Computed values

We ran rVV10 on γ-indium monoselenide (R3m, #160) and found that its lowest optical phonon at the zone centre (negative if imaginary) is 37.55 cm⁻¹.

We ran GW (G0W0@PBEsol) on pyrite-type ruthenium disulfide (at a pressure of 3 GPa) and found that its theoretical band gap is 0.71 eV. Experiment gives RuS2 (Pa-3) at ambient pressure a band gap of 1.4 eV.

We ran SevenNet-l3i5 (machine-learned potential) on Sc2YAl3O9 (Cmmm) (remark: without LO-TO splitting) and found that its highest zone-center phonon is 839 cm⁻¹.

We ran PBEsol on Y2Ba3S6 (I4/mmm, #139) and found that its volume is 29.5 Å³ per atom.